DFT results

The point defect Ag_Zr in ZrTe (space group P-6m2, hexagonal) (1 in 18) was studied in r2SCAN meta-GGA, where its density of states within about 0.4 eV of the Fermi level equals 0.368 states/eV per atom.